Computed values

With harmonic transition-state theory on rev-vdW-DF2, we obtain for the reaction N2H4* → NH2NH* + H* on Ru(10-15) precovered with 1.2 dmbd per nm² (1.69 nm² cell, dmbd: 2,3-dimethylbutadiene) (remark: this method missed its lab check on clean surfaces' barriers; any barrier to entering the layer is left out) a log10 of the reactive sticking probability at 300 °C, assuming no blocking by the layer of 0.0.
With HSE06 on r²SCAN geometries, we obtain for an O atom (bonded to 2 Ga and 2 Zn; 3.98 Å from the defect) at an O vacancy holding one H (charge +1; as H on metal; the missing O was bonded to 1 In, 1 Ga and 1 Zn; nearest metals Zn at 1.9 Å, In at 2.2 Å, In at 3.0 Å, Zn at 3.1 Å and Zn at 3.1 Å) in amorphous In-Ga-Zn-O (In:Ga:Zn = 2:1:3) (remark: such values missed their lab check; a learned potential made the glass; includes a lasting rearrangement of the glass) a nuclear quadrupole coupling constant C_Q of ¹⁷O of -4.19 MHz.
With r²SCAN, we obtain for RuTi [Pm-3m] a net Bader charge of Ru on the site with 8 Ti and 6 Ru nearest neighbors of -1.40 e and a net Bader charge of Ti on the site with 8 Ru and 6 Ti nearest neighbors of 1.40 e.
Calculations on the reaction In-O + HF → In-F + H-O of one molecule with one In-O bond in amorphous InGaZnO4 (at one 2.26 Å bond picked as typical, with the attacked In bonded to 6 O, and the leaving O to 2 Zn and 2 In at angles of 90°, 99° and 132° to the bond) with PBE0-D3(BJ) on r²SCAN+rVV10 geometries (remark: a learned potential made the glass; the molecule falls apart with no barrier) yield a theoretical band gap E_g of the simulation cell (Γ point, product) of 3.43 eV.
Calculations on the intermediate (INT) along the aqueous-phase pathway for Ta–O bond breaking by F⁻ in the TaO(OH)2-OTaO(OH)2 cluster model of Ta2O5 (1 further explicit water, etchant at 1 mol/L, a path on which the metal first binds the new group; at this point: with the bond whole and a new group other than water on the metal) with ωB97M-V/SMD//B3LYP-D4 yield a WBI of the Ta–O bond to the leaving group of 0.82, an IAO atomic charge at the Ta centre of 1.98 e, an IAO charge on the leaving O of -0.85 e and a Wiberg bond index (WBI) for the new Ta-F bond of 0.59.
Calculations on lanthanum-site yttrium next to lanthanum-site yttrium in hexagonal La2O3 [P-3m1] (charge +1, spin 1/2, about Cs symmetry, nucleus: La with 7 O at 2.35 to 2.74 Å, 4.76 Å from the atom with the most spin) with r²SCAN on HSE06 geometries (remark: the isotropic part lacks core polarization) yield an isotropic HFCC for lanthanum-139 of 8.51 MHz and an anisotropic HF constant b of ¹³⁹La (defined by A∥ = a + 2b) of 5.48 MHz.
Calculations on Be on Si's site next to Mg on Si's site in 4H-SiC [P63mc] (4H polytype, charge -2, on the Si site with 4 C at 1.88 to 1.89 Å, atom: Be with 4 C at 1.77 to 2.11 Å, part of the defect) with PBEsol ΔSCF on r²SCAN geometries (remark: such values missed their lab check, which had only other elements; the ground state's spin is unsure; less sure, as charge may have moved towards the hole) yield a ΔE_B(Be 1s) relative to Be_Si (q = -2) of 0.17 eV.
Calculations on In2O3(111) (bixbyite, initially clean) + 6.8 H(ads) per nm² (1.78 nm² cell) with r²SCAN+rVV10 (remark: a rebuilt layer, which a real surface needn't reach; electrons probably enter the slab's conduction band, so it's sensitive to the cell and method) yield a mean Bader charge before the modification, lifted surface In bonded to 1 H of the added atoms of 1.89 e and a mean Bader charge on the modified surface, lifted In bonded to 1 added H of 0.33 e.
With LC-ωPBE-D3(BJ)/SMD//B3LYP-D4, we obtain for the aqueous cleavage of the Si-C bond of Si(OH)F2-CH2SiH3 (a cluster model of SiC or SiCO) by OH⁻ with N(CH3)4⁺ (3 further explicit waters, etchant at 1 mol/L, its parts already together, associative path) (remark: this method missed its lab check) an activation free energy at 25 °C (largest rise from the reactants or any earlier minimum) of 134.2 kJ mol⁻¹ and a lg(k/s⁻¹) per bond from Eyring theory at 25 °C and c(preassociated etchant) = 1 mol/L of -10.7.
Calculations on a loss peak (mostly the O-H stretch of hydrogen-bonded OH bonded to Si) in the infrared difference spectrum (after less before, reacting groups only, field normal to the surface, 20 cm-1 line width) of the step O-Ru(C5H5)* + H2O + H2O → O-Ru(OH)* + CpH + H2O (earlier: RuCp2 binds at O-H and loses Cp as CpH) on α-cristobalite SiO2(101) with 4.9 single silanols per nm² (1.6 nm² cell) with r²SCAN+rVV10 (remark: not checked against measurements; the product may have lower forms) yield an equivalent single-line IR intensity of the bleach (peak-height basis, per cell) of 19 km/mol.
Calculations on an O vacancy near the interface of HfO2 on GaAs(110) (0.0 Å into the GaAs from interface 1, the upper (110) face of GaAs against HfO2, at a site bonded to 1 Ga + 1 Hf) with HSE (remark: one site in one model; this method missed its lab check) yield an effective correlation energy U for defect charge q = +1 of -0.17 eV, an effective correlation energy U for defect charge q = 0 of 1.37 eV and an effective correlation energy U for defect charge q = -1 of -0.01 eV.
Calculations on an In atom (bonded to 6 O; to 5 O without the defect; 3.55 Å from the defect) at an O vacancy with one H 2.8 Å away (charge -1; as H on metal; the missing O was bonded to 3 In; the metals nearest to the vacant site are In at 1.4 Å, Zn at 2.0 Å, Zn at 2.4 Å, In at 2.5 Å and Zn at 3.2 Å) in amorphous indium zinc oxide with an atomic In:Zn ratio of 2:1 with LAK on r²SCAN geometries (remark: such values missed their lab check, which had only other elements; a learned potential made the glass; the structure isn't a minimum in HSE06; it may ionize in a larger cell; metals trap two of the electrons, and in HSE06 such forms are almost never as stable as charge +1) yield a ¹¹⁵In quadrupole coupling C_Q (eQV_zz/h) of -106 MHz.
With PBE0-D3(BJ)/SMD//B3LYP-D4, we obtain for Si-H bond oxidation by HO2⁻ in water, with the SiH(NH2)2-H cluster representing hydrogen-rich nitride or polysilazane (3 further explicit waters, etchant at 1 mol/L, multistep oxidation) (remark: this method missed its lab check; the change with temperature is unreliable; probably overstates the barrier, as another protonated group would leave first) a per-bond log10 TST rate (rate in s⁻¹) for 1 M etchant at T = 80 °C of 2.9.
With r²SCAN on r²SCAN+rVV10 geometries, we obtain for a Co atom (bonded to 6 C, and to 3 Ir of the surface) of intact adsorbed CoCp2 on adsorbate-free Ir (111) facet (coverage 0.98 per nm²) (remark: partly dissociated, with a bond stretched by over 18%; may be in another magnetic state) a ground-state q_Bader(Co) of 0.58 e, a net Bader charge of the core-ionized cobalt atom, core-hole charge included of 0.42 e and an increase in the adsorbate's Bader electron population with the core hole (an overestimate of the charge transfer) of 1.08.
Calculations on the nonpolar Pbcn phase of Hf0.5Zr0.5O2 with 6.25% cation-site Al and 3.12% anion-site H substitution (stress-free, one quasi-random Hf15Zr15Al2O62H2 cell) with GGA-PBEsol (remark: not checked against measurements) yield a ΔE vs. Pca2_1 of 75.1 meV per formula unit.
Calculations on a 2-atom Sb cluster on hydroxylated monoclinic HfO2(-111), with 2.3 terminal OH and 2.3 bridging OH per nm² (unreacted with the surface) with HSE06+D3(BJ)//r²SCAN+rVV10 (remark: the same calculation in r2SCAN+rVV10 missed its lab check) yield an E(heaped or upright) − E(flat-lying) of 0.64 eV.